crystal; case; functional; remark; result
splitting of SiH₂(OH)-GeH₃ (model cluster for SiGe) at its Si–Ge bond by the HF₂⁻ anion together with the NH₄⁺ cation in aqueous medium; associative reaction path, 1 M etchant as a preformed complex, 3 added explicit waters; ωB97M-V/SMD//B3LYP-D4; "this method missed its lab check; ωB97M-V's barriers for Ge and SiGe are far above those from measured etch rates"; "ΔG‡(25 °C, largest rise from reactants or any earlier minimum) 57.3 kJ/mol; log10(k_Eyring/s⁻¹) per bond at 25 °C with 1 mol/L pre-associated etchant 2.8"
Ge–Ge bond scission by HF₂⁻ in water for the germanium model cluster Ge(OH)F₂–GeH₃; 3 additional explicit water molecules, 1 M etchant, associative pathway, not the lowest path found; ωB97M-V/SMD//B3LYP-D4; "this method missed its lab check; rough, as a constrained structure stands in for a saddle; ωB97M-V's barriers for Ge and SiGe are far above those from measured etch rates"; ΔG‡(25 °C, largest rise from reactants or any earlier minimum) 139.3 kJ/mol
the aqueous cleavage of the Si-O bond of Si(OH)2F-OSiH3 (a cluster model of SiO2) by F⁻; no further explicit waters, etchant at 1 mol/L, associative path; r2SCAN-D4/SMD//B3LYP-D4; "this method missed its lab check; with so few waters the barrier may be far off"; "ΔG‡(25 °C, largest rise from reactants or any earlier minimum) 64.2 kJ/mol; log10 of the pseudo-first-order Eyring rate constant per bond in s⁻¹ at 25 °C and 1 mol/L etchant 1.5"
HF₂⁻-mediated Si–N bond breaking in the Si(NH₂)₃-NH₂ cluster model of silicon nitride in water; 6 additional explicit water molecules, 1 M etchant, associative pathway, not the lowest path found; PBE0-D3(BJ)/SMD//B3LYP-D4; "this method missed its lab check; ωB97M-V's Si-N barriers are far below those from measured etch rates"; ΔG‡(25 °C, largest rise from reactants or any earlier minimum) 27.6 kJ/mol
HF₂⁻ attack on the Si-O bond of the SiF₃-OAl(OH)₃⁻ cluster, a model of Al silicate, in water; 3 extra explicit H2O, [etchant] = 1 M, associative pathway; r2SCAN-D4/SMD//B3LYP-D4; "this method missed its lab check; continuum solvation is poor at so high a charge; another path, with a much lower barrier, may be taken instead; the metal has fewer neighbors than in many solids, so may react far more easily than its film; the metal may hold too few waters; forms with a further bridge, which can be much lower, were left out"; "ΔG‡(25 °C, largest rise from reactants or any earlier minimum) 30.5 kJ/mol; log10 of the pseudo-first-order Eyring rate constant per bond in s⁻¹ at 25 °C and 1 mol/L etchant 7.4"
Si–Si bond of the Si cluster SiH₂(OH)–SiH₃ oxidized by aqueous H₂O₂ in the presence of F⁻; nonconcerted oxidation, 3 additional explicit H₂O, 1 M preformed etchant complex; PBE0-D3(BJ)/SMD//B3LYP-D4; this method missed its lab check; "ΔG‡(25 °C, largest rise from reactants or any earlier minimum) 53.0 kJ/mol; log10(k_Eyring/s⁻¹) per bond at 25 °C with 1 mol/L pre-associated etchant 3.5"
aqueous In(OH)₂(H₂O)-PH₂ + OH⁻ reaction (In–P cleavage, InP cluster model); 1 further explicit water, etchant at 1 mol/L, a second alternative to the lowest path found, hydrolysis; PBE0-D3(BJ)/SMD//B3LYP-D4; "this method missed its lab check; the metal has fewer neighbors than in many solids, so may react far more easily than its film; the metal may hold too few waters; with so few waters the barrier may be far off; ωB97M-V's barriers on metals are below measured ones"; ΔG‡(25 °C, largest rise from reactants or any earlier minimum) 118.2 kJ/mol
Ge-H bond scission in GeH₃-H by OH⁻ with N(CH₃)₄⁺ in water; associative reaction path, 1 M etchant as a preformed complex, 3 added explicit waters; PBE0-D3(BJ)/SMD//B3LYP-D4; "this method missed its lab check; rough, as its top isn't a saddle; ωB97M-V's barriers for Ge and SiGe are far above those from measured etch rates"; "ΔG‡(25 °C, largest rise from reactants or any earlier minimum) 114.2 kJ/mol; log10(k_Eyring/s⁻¹) per bond at 25 °C with 1 mol/L pre-associated etchant -7.2"
Sc-N bond breaking by H₃PO₄(aq) in ScN modeled as a Sc(OH)F(H₂O)-NHSc(OH)₂(H₂O) cluster; with 3 more explicit water molecules and 1 mol dm⁻³ etchant, entering group attaches to the metal first, not the most favourable route found; r2SCAN-D4/SMD//B3LYP-D4; "this method missed its lab check; the metal has fewer neighbors than in many solids, so may react far more easily than its film; the metal may hold too few waters; ωB97M-V's barriers on metals are below measured ones; forms with a further bridge, which can be much lower, were left out"; ΔG‡(25 °C, largest rise from reactants or any earlier minimum) 43.7 kJ/mol